First-principles data

A 2D sheet of SSeW (P$\bar{3}$m1) (number of layers: 2) was studied in PBE+D3(BJ), where its ionization potential (IP) equals 5.58 eV.
Within DFT (PBEsol), In substituting for Ge in LaMn2Ge2 (I4/mmm) (1 in 10) is found to have a D(E) averaged from about 0.4 eV below to about 0.4 eV above E$_{F}$ of 0.723 states/eV per atom, an electron spin polarization in an energy window around E$_{F}$ of -24.36 %, a cell spin magnetic moment of 19.66 μB and a maximum site-projected spin moment of 2.114 μB.
Within SevenNet-0 (machine-learned potential), Sc2TiSiO7 (Cm) is found to have an E$_{f}$ of -3.27 eV atom⁻¹.
Within rev-vdW-DF2, a sheet of CrPS4 (C2/m) (1 layer) is found to have a total magnetic moment per atom of 0.50 μB per atom.